First-principles data

Within LC-ωPBE-D3(BJ)/SMD//B3LYP-D4, the aqueous cleavage of the B-O bond of [B(OH)3-OSiH3]⁻ (a cluster model of borosilicate glass) by acid hydrolysis with H3O⁺ (3 further explicit waters, etchant at 1 mol/L, dissociative path) (remark: this method missed its lab check) is found to have a Gibbs energy barrier at 25 °C (largest rise from the reactants or any minimum reached first) of 32.6 kJ/mol and a log10 of the Eyring rate per bond in s⁻¹ (25 °C, 1 mol/L of etchant) of 7.1.

Within ωB97M-V/C-PCM//B3LYP-D4, the aqueous hydrolysis of the silicon model compound Si(OH)3-SiH3 at the Si-Si bond (1 further explicit water, in pure water, associative path) (remark: this method missed its lab check) is found to have a Gibbs energy barrier at 25 °C (largest rise from the reactants or any minimum reached first) of 123.6 kJ/mol and a log10 of the Eyring rate per bond in s⁻¹ (25 °C, in pure water) of -8.9.

the aqueous cleavage of the Si-O bond of Si(OH)3-OSO2OH (a cluster model of SiO2 in sulfuric acid) by water (in pure water, 3 extra waters treated explicitly, associative pathway other than the most favorable one found) was studied in ωB97M-V/C-PCM//B3LYP-D4 (remark: this method missed its lab check), where its Gibbs energy barrier at 25 °C (largest rise from the reactants or any minimum reached first) equals 51.5 kJ/mol.

Within DLPNO-CCSD(T)/CBS//B3LYP-D4 plus ωB97M-V/SMD solvation, the breaking of the Si-Sn bond in a cluster model of SiGeSn, SiF3-SnH3, on reaction with F⁻ in the aqueous phase (with 3 extra explicit water molecules and 1 M etchant, via an associative route other than the lowest route identified) (remark: this method missed its lab check; rough, as a constrained structure stands in for a saddle) is found to have a Gibbs energy barrier at 25 °C (largest rise from the reactants or any minimum reached first) of 39.1 kJ/mol.

Within DLPNO-CCSD(T)/CBS//B3LYP-D4 plus ωB97M-V/SMD solvation, the aqueous cleavage of the Si-Cl bond of SiH2(SiH3)-Cl (a cluster model of silicon after a halogen's etch) by water (helped by HF) (3 further explicit waters, etchant at 1 mol/L, an alternative to the lowest path found, direct path with no adduct) (remark: this method missed its lab check) is found to have a Gibbs energy barrier at 25 °C (largest rise from the reactants or any minimum reached first) of 57.2 kJ/mol.

the aqueous cleavage of the Si-O bond of Si(OH)3-OHf(OH)3 (a cluster model of a silicate of Hf) by OH⁻ (3 further explicit waters, etchant at 1 mol/L, an alternative to the lowest path found, associative path) was studied in PBE0-D3(BJ)/SMD//B3LYP-D4 (remark: this method missed its lab check; the metal has fewer neighbors than in many solids, so may react far more easily than its film; the metal may hold too few waters; forms with a further bridge, which can be much lower, were left out), where its Gibbs energy barrier at 25 °C (largest rise from the reactants or any minimum reached first) equals 80.5 kJ/mol.

Within ωB97M-V/C-PCM//B3LYP-D4, Si–C bond cleavage by H3PO4 in the low-k organosilicate cluster model Si(OH)3-CH3 in aqueous solution (plus 3 explicit H2O, etchant conc. 1 M, proceeding directly with no adduct on a path other than the lowest found) (remark: this method missed its lab check) is found to have a Gibbs energy barrier at 25 °C (largest rise from the reactants or any minimum reached first) of 185.4 kJ/mol.

the Y-O hydrolysis step in acidic wet etching of Y2O3 (modeled by the Y(OH)F(H2O)-OY(OH)2(H2O) cluster) with aqueous H3O⁺ (hydrolysis reaction, 3 additional explicit waters, etchant concentration 1 mol/L) was studied in ωB97M-V/C-PCM//B3LYP-D4 (remark: this method missed its lab check; the metal has fewer neighbors than in many solids, so may react far more easily than its film; the metal may hold too few waters; ωB97M-V's barriers on metals are below measured ones; forms with a further bridge, which can be much lower, were left out), where its Gibbs energy barrier at 25 °C (largest rise from the reactants or any minimum reached first) equals 53.8 kJ/mol and its log10 of the Eyring rate per bond in s⁻¹ (25 °C, 1 mol/L of etchant) equals 3.4.

Within PBE0-D3(BJ)/SMD//B3LYP-D4, the aqueous cleavage of the Ti-N bond of Ti(OOH)(OH)2-NHTi(OH)3 (a cluster model of titanium nitride in peroxide) by OH⁻ (hydrolysis reaction, 3 additional explicit waters, etchant concentration 1 mol/L) (remark: this method missed its lab check; the metal has fewer neighbors than in many solids, so may react far more easily than its film; the metal may hold too few waters; ωB97M-V's barriers on metals are below measured ones; forms with a further bridge, which can be much lower, were left out) is found to have a Gibbs energy barrier at 25 °C (largest rise from the reactants or any minimum reached first) of 8.2 kJ/mol and a log10 of the Eyring rate per bond in s⁻¹ (25 °C, 1 mol/L of etchant) of 11.4.

the aqueous cleavage of the Si-N bond of Si(CH2SiH3)(OH)2-NHSiH3 (a cluster model of SiCN) by water (3 further explicit waters, in pure water, an alternative to the lowest path found, associative path) was studied in r2SCAN-D4/SMD//B3LYP-D4 (remark: this method missed its lab check; ωB97M-V's Si-N barriers are far below those from measured etch rates), where its Gibbs energy barrier at 25 °C (largest rise from the reactants or any minimum reached first) equals 83.0 kJ/mol.

Within ωB97M-V/SMD//B3LYP-D4, the aqueous cleavage of the Si-O bond of Si(OH)2-O in the ring Si(OH)2O(Si(OH)2O)2 (a cluster model of strained SiO2) by HF (3 additional explicit H₂O, etchant at 1 mol L⁻¹, associative reaction path) (remark: this method missed its lab check) is found to have a Gibbs energy barrier at 25 °C (largest rise from the reactants or any minimum reached first) of 45.8 kJ/mol, a log10 of the Eyring rate per bond in s⁻¹ (25 °C, 1 mol/L of etchant) of 4.8 and a log10 of the second-order Eyring rate constant per bond in L mol⁻¹ s⁻¹ (25 °C, dilute limit) of 4.8.

Ga-O bond cleavage by HF in aqueous solution in Ga(OH)2(H2O)-OSn(OH)3 (a cluster model for In, Ga, Zn or Sn oxides such as IGZO or ITO) (3 additional explicit water molecules, 1 M etchant, pathway in which the metal first binds the incoming group) was studied in ωB97M-V/C-PCM//B3LYP-D4 (remark: this method missed its lab check; the metal has fewer neighbors than in many solids, so may react far more easily than its film; the metal may hold too few waters; ωB97M-V's barriers on metals are below measured ones; forms with a further bridge, which can be much lower, were left out), where its Gibbs energy barrier at 25 °C (largest rise from the reactants or any minimum reached first) equals 42.6 kJ/mol and its log10 of the Eyring rate per bond in s⁻¹ (25 °C, 1 mol/L of etchant) equals 5.3.

Within DLPNO-CCSD(T)/CBS//B3LYP-D4 plus ωB97M-V/SMD solvation, Si-O bond breaking by OH⁻(aq) in SiO2 modeled as a SiF3-OSi(OH)3 cluster (3 additional explicit H₂O, etchant at 1 mol L⁻¹, associative reaction path) (remark: this method missed its lab check) is found to have a Gibbs energy barrier at 25 °C (largest rise from the reactants or any minimum reached first) of 84.6 kJ/mol and a log10 of the Eyring rate per bond in s⁻¹ (25 °C, 1 mol/L of etchant) of -2.0.

the aqueous cleavage of the B-F bond of [B(OH)3-F]⁻ by acid hydrolysis with H3O⁺ (3 further explicit waters, etchant at 1 mol/L, dissociative path) was studied in DLPNO-CCSD(T)/CBS//B3LYP-D4 plus ωB97M-V/SMD solvation (remark: this method missed its lab check), where its Gibbs energy barrier at 25 °C (largest rise from the reactants or any minimum reached first) equals 47.0 kJ/mol and its log10 of the Eyring rate per bond in s⁻¹ (25 °C, 1 mol/L of etchant) equals 4.6.

the aqueous oxidation of the Si-H bond of Si(OSiH3)3-H (a cluster model of silicon's native oxide) by HOCl (3 further explicit waters, etchant at 1 mol/L, multistep oxidation) was studied in ωB97M-V/SMD//B3LYP-D4 (remark: this method missed its lab check), where its Gibbs energy barrier at 25 °C (largest rise from the reactants or any minimum reached first) equals 123.8 kJ/mol, its log10 of the Eyring rate per bond in s⁻¹ (25 °C, 1 mol/L of etchant) equals -8.9 and its log10 of the second-order Eyring rate constant per bond in L mol⁻¹ s⁻¹ (25 °C, dilute limit) equals -8.9.

Within LC-ωPBE-D3(BJ)/SMD//B3LYP-D4, Ga–As bond oxidation in Ga(OH)2(H2O)-AsH2 (GaAs cluster model) by aqueous Br2 (3 extra explicit H2O, [etchant] = 1 M, multistep oxidation pathway) (remark: this method missed its lab check; rough, as its top isn't a saddle; the metal has fewer neighbors than in many solids, so may react far more easily than its film; the metal may hold too few waters; ωB97M-V's barriers on metals are below measured ones) is found to have a Gibbs energy barrier at 25 °C (largest rise from the reactants or any minimum reached first) of 14.3 kJ/mol and a log10 of the Eyring rate per bond in s⁻¹ (25 °C, 1 mol/L of etchant) of 10.3.